According to r²SCAN, TiNi2Rh (P4/mmm) has a reflectivity (450 nm) of 69 %, a reflectivity (550 nm) of 69 %, a reflectivity (633 nm) of 67 % and a reflectivity (650 nm) of 67 %.

At the r²SCAN level, NbSnBi (Fddd) shows a Drude plasma frequency of 2.63 eV, a square root of the mean-square Fermi velocity of 3.92 ×10⁵ m/s, an interconnect figure of merit ρλ of 29.4 ×10⁻¹⁶ Ω m², a minimum plasma frequency of 2.48 eV, a highest plasma frequency ω_p in any direction of 2.87 eV and a ρλ product along the best axis of 25.1 ×10⁻¹⁶ Ω m².